Computed values

DFT-PBE run on GaTa4Te4Se4 (space group F-43m) finished: net magnetization = 0.00 μ_B/atom
DFT-r2SCAN run on AuIn2 (space group Fmm2) finished: net magnetization = 0.00 μ_B/atom
DFT-r2SCAN run on MgVMnH6 (space group P4/nmm) finished: net magnetization = 0.22 μ_B/atom
DFT-r2SCAN run on Mg2BN2(N3) (space group R-3m) finished: net magnetization = 0.00 μ_B/atom
DFT-r2SCAN run on Li2MnTeSe (space group I2_12_12_1) finished: net magnetization = 0.00 μ_B/atom
r2SCAN+rVV10 run on CsTl4F5 (space group P-1) finished: net magnetization = 0.00 μ_B/atom
DFT-PBE run on Sc2Be3C3 (space group P6_3/mmc) finished: net magnetization = 0.00 μ_B/atom
r2SCAN+rVV10 run on Ca2H3Br (space group R-3m) finished: net magnetization = 0.00 μ_B/atom
r2SCAN+D4 run on H4POI (space group Cm) finished: net magnetization = 0.00 μ_B/atom
DFT-r2SCAN run on Y3MgH4 (space group P4/mmm) (remark: the magnetic order is undecided) finished: net magnetization = 0.03 μ_B/atom
DFT-r2SCAN run on Ti6PdSb (space group Fm-3m) finished: net magnetization = 0.00 μ_B/atom
DFT-PBE run on PN2H (space group C2) finished: net magnetization = 0.00 μ_B/atom
DFT-r2SCAN run on MnOs3 (space group P6_3/mmc) finished: net magnetization = 0.00 μ_B/atom
DFT-PBE run on PrBS3 (space group Pna2_1) (remark: 4f moments left out) finished: net magnetization = 0.00 μ_B/atom
DFT-r2SCAN run on YCuGa (space group Imm2) finished: net magnetization = 0.00 μ_B/atom
r2SCAN+D4 run on Au6SeS2 (space group P4_2/nnm) finished: net magnetization = 0.00 μ_B/atom
DFT-r2SCAN run on Li2FeGaO4 (space group I-42m) finished: net magnetization = 0.00 μ_B/atom
r2SCAN+rVV10 run on K2SO4 (space group Pnma) finished: net magnetization = 0.00 μ_B/atom
DFT-HSE06 run on NaCuS (space group P4/nmm) finished: net magnetization = 0.00 μ_B/atom
r2SCAN+rVV10 run on Eu2Os2I (space group P63/mmc) (remark: the magnetic order is undecided) finished: net magnetization = 2.79 μ_B/atom
DFT-r2SCAN run on Na2SnB3 (space group R-3m) finished: net magnetization = 0.00 μ_B/atom
r2SCAN+rVV10 run on NaMn2AlO6 (space group C2/m) (remark: the magnetic order is undecided) finished: net magnetization = 0.60 μ_B/atom
r2SCAN+U+rVV10 run on MnScTiO4 (space group C2/c) finished: net magnetization = 0.00 μ_B/atom
DFT-r2SCAN run on LiFe3OsO8 (space group Cm) finished: net magnetization = 0.00 μ_B/atom